triclinic Rb2InBiBr5Cl (space group P1) | PBEsol | enthalpy of formation: -1.30 eV atom⁻¹
Na3H2I, (100) film, about 9 Å thick, orientation given in the ordered crystal's axes, with rubidium in place of the outermost sodium | r2SCAN | E_vac − E_VBM: 3.79 eV
Nb2Ni3Al (space group P63/mmc) | MACE-MPA-0 (machine-learned potential) | enthalpy of formation: -0.36 eV atom⁻¹
monoclinic ZrNbTe4 (space group C2/m), Zr_Nb⁰, calculated in a cell of 36 atoms | HSE03 | density of states within about 0.4 eV of the Fermi energy: 0.438 states/eV per atom